First-principles data

formula; symmetry; method; energy difference ΔE with respect to the I41/a phase [meV per atom]
HfZrO4; P21/c; DFT (r2SCAN); 11.11